Q: What does MACE-MPA-0 (machine-learned potential) give for AgAuW$_{10}$ (C2/m, monoclinic)?
A: The Hill-averaged shear modulus G$_H$ is 54.11 GPa, the aggregate Young's modulus Y (VRH) is 151.7 GPa, the Poisson's ratio (Voigt–Reuss–Hill average) is 0.402, the longitudinal sound velocity v$_l$ (polycrystalline) is 4.227 km/s, the transverse acoustic velocity v$_T$ in polycrystalline form is 1.714 km/s and the Debye temperature derived from elastic moduli is 228.8 K.

Task: estimate the rVV10 result for Cl$_6$PtSe$_2$ (P$\bar{1}$, triclinic).
Answer: Hill-averaged shear modulus G$_H$ 7.09 GPa, aggregate Young's modulus Y (VRH) 18.52 GPa and Poisson's ratio (Voigt–Reuss–Hill average) 0.305

Task: estimate the Stillinger-Weber (force field) result for Cd$_2$HgS$_2$Te (P3m1, trigonal).
Answer: Hill-averaged shear modulus G$_H$ 25.28 GPa, aggregate Young's modulus Y (VRH) 65.63 GPa, elastic constant C$_{11}$ 88.14 GPa, elastic constant C$_{12}$ 37.26 GPa, elastic constant C$_{13}$ 34.94 GPa and elastic constant C$_{33}$ 97.02 GPa

Task: estimate the SevenNet-0 (machine-learned potential) result for InO$_4$Zn$_3$ (I$\bar{4}$2m, tetragonal).
Answer: Hill-averaged shear modulus G$_H$ 24.53 GPa, aggregate Young's modulus Y (VRH) 68.59 GPa, elastic constant C$_{11}$ 134.7 GPa, elastic constant C$_{12}$ 102.0 GPa, elastic constant C$_{13}$ 101.0 GPa and elastic constant C$_{33}$ 132.7 GPa

Q: What does PET-OMAD-S (machine-learned potential) give for Pb2SbBr (R-3m)?
A: The Hill-averaged shear modulus G$_H$ is 15.92 GPa, the aggregate Young's modulus Y (VRH) is 42.30 GPa, the elastic constant C$_{11}$ is 66.79 GPa, the elastic constant C$_{12}$ is 27.98 GPa, the elastic constant C$_{13}$ is 33.88 GPa and the elastic constant C$_{33}$ is 47.93 GPa.

Q: What does SG4 give for AlAsPTl (R3m, rhombohedral)?
A: The Hill-averaged shear modulus G$_H$ is 30.90 GPa, the aggregate Young's modulus Y (VRH) is 79.84 GPa, the elastic constant C$_{11}$ is 113.1 GPa, the elastic constant C$_{12}$ is 44.22 GPa and the elastic constant C$_{13}$ is 35.75 GPa.

Task: estimate the DFT (PBEsol) result for Al$_2$Ga$_2$PSb$_3$ (Cmm2, orthorhombic).
Answer: Hill-averaged shear modulus G$_H$ 33.07 GPa, aggregate Young's modulus Y (VRH) 83.51 GPa, ω$_{max}$(Γ) of the simulation cell 372.4 cm⁻¹, ΔH$_{mix}$ relative to Ga$_4$Sb$_3$P (P$\bar{4}$3m) and Al$_4$Sb$_3$P (P$\bar{4}$3m) 3.622 meV atom⁻¹, Poisson's ratio (Voigt–Reuss–Hill average) 0.263 and empirical Vickers hardness estimate 4.994 GPa

Task: estimate the PET-MAD-S 1.6 (machine-learned potential) result for Ti3W3Al2C4 (P3m1).
Answer: Hill-averaged shear modulus G$_H$ 119.3 GPa, aggregate Young's modulus Y (VRH) 296.9 GPa, elastic constant C$_{11}$ 319.9 GPa, elastic constant C$_{12}$ 98.99 GPa, elastic constant C$_{13}$ 140.4 GPa and elastic constant C$_{33}$ 351.8 GPa

Q: What does PET-OMat-S (machine-learned potential) give for AlMgPtRu (F$\bar{4}$3m, cubic)?
A: The Hill-averaged shear modulus G$_H$ is 91.30 GPa, the aggregate Young's modulus Y (VRH) is 230.4 GPa, the elastic constant C$_{11}$ is 274.8 GPa, the elastic constant C$_{12}$ is 104.3 GPa, the elastic constant C$_{44}$ is 95.57 GPa and the Poisson's ratio (Voigt–Reuss–Hill average) is 0.262.

Q: What does DFT (PBEsol) give for SrTa2SO5 (Cm)?
A: The Hill-averaged shear modulus G$_H$ is 36.95 GPa, the aggregate Young's modulus Y (VRH) is 96.36 GPa, the ω$_{max}$(Γ) of the simulation cell is 731.1 cm⁻¹, the Poisson's ratio (Voigt–Reuss–Hill average) is 0.304, the longitudinal sound velocity v$_l$ (polycrystalline) is 4.445 km/s and the transverse acoustic velocity v$_T$ in polycrystalline form is 2.360 km/s.

Q: What does PET-OMat-S (machine-learned potential) give for LiAgAl2Te4 (I-42m)?
A: The Hill-averaged shear modulus G$_H$ is 14.86 GPa, the aggregate Young's modulus Y (VRH) is 39.07 GPa, the elastic constant C$_{11}$ is 47.56 GPa, the elastic constant C$_{12}$ is 32.37 GPa, the elastic constant C$_{13}$ is 26.59 GPa and the elastic constant C$_{33}$ is 49.95 GPa.

Task: estimate the DFT (PBEsol) result for Mg$_4$Nb$_2$O$_9$ (P6$_3$/m, hexagonal).
Answer: Hill-averaged shear modulus G$_H$ 65.16 GPa, aggregate Young's modulus Y (VRH) 166.9 GPa, elastic constant C$_{11}$ 269.7 GPa, elastic constant C$_{12}$ 116.2 GPa and elastic constant C$_{13}$ 59.48 GPa

Q: What does PET-OMAD-S (machine-learned potential) give for antifluorite dipotassium selenide?
A: The Hill-averaged shear modulus G$_H$ is 7.73 GPa, the aggregate Young's modulus Y (VRH) is 19.98 GPa, the elastic constant C$_{11}$ is 27.57 GPa, the elastic constant C$_{12}$ is 10.27 GPa, the elastic constant C$_{44}$ is 7.17 GPa and the ω$_{max}$(Γ) of the simulation cell is 143.3 cm⁻¹.

Q: What does MACE-MPA-0 (machine-learned potential) give for AlN$_3$ScY (C2/m, monoclinic)?
A: The Hill-averaged shear modulus G$_H$ is 79.39 GPa, the aggregate Young's modulus Y (VRH) is 207.1 GPa, the Poisson's ratio (Voigt–Reuss–Hill average) is 0.305, the longitudinal sound velocity v$_l$ (polycrystalline) is 7.650 km/s, the transverse acoustic velocity v$_T$ in polycrystalline form is 4.055 km/s and the Debye temperature derived from elastic moduli is 595.6 K.

Task: estimate the DFT (PBEsol) result for Ba$_2$BrCClN$_2$ (Cm, monoclinic).
Answer: Hill-averaged shear modulus G$_H$ 11.29 GPa, aggregate Young's modulus Y (VRH) 30.79 GPa, ω$_{max}$(Γ) of the simulation cell 1991 cm⁻¹, ΔH$_{mix}$ relative to Ba$_2$CN$_2$Br$_2$ (C2/m) and Ba$_2$CN$_2$Cl$_2$ (C2/m) 5.685 meV atom⁻¹, Poisson's ratio (Voigt–Reuss–Hill average) 0.364 and longitudinal sound velocity v$_l$ (polycrystalline) 3.596 km/s

Q: What does PET-OMat-S (machine-learned potential) give for CaHfNi$_2$ (P4/mmm, tetragonal)?
A: The Hill-averaged shear modulus G$_H$ is 35.28 GPa, the aggregate Young's modulus Y (VRH) is 91.03 GPa, the elastic constant C$_{11}$ is 125.7 GPa, the elastic constant C$_{12}$ is 64.45 GPa, the elastic constant C$_{13}$ is 37.22 GPa and the elastic constant C$_{33}$ is 124.7 GPa.